DFT results

SrPd(SeO₃)₂ (space group C2/c, no. 15), temperature: 300 K / r²SCAN / lattice thermal conductivity κL of an individual 100 nm crystallite along the a axis 1.4 W/m·K / single-grain lattice thermal conductivity κl (b axis, 100 nm grain) 2.8 W/m·K / lattice thermal conductivity κL of an individual 100 nm crystallite along the c axis 1.9 W/m·K